Calculated properties

Calculations on an Ag atom occupying an Al lattice site (AgAl) in wurtzite aluminium nitride in P6_3mc (charge +1, spin 3/2, about C3v symmetry, nucleus: Al with 4 N at 1.87 to 1.90 Å, 3.13 Å from the atom with the most spin, mean of 3 alike) with PBEsol on HSE06 geometries yield a ²⁷Al CQ of 4.67 MHz and a Voronoi spin population of the atom of 0.005 electrons. Calculations on Ga on Al's site next to interstitial O in α-Al2O3 in R-3c (charge +1, spin 1/2, about C1 symmetry, nucleus: Al with 6 O at 1.80 to 2.03 Å, 2.77 Å from the atom with the most spin) with HSE yield a ²⁷Al CQ of 4.74 MHz, an EFG asymmetry parameter η of 0.64 and a Voronoi spin population of the atom of 0.001 electrons.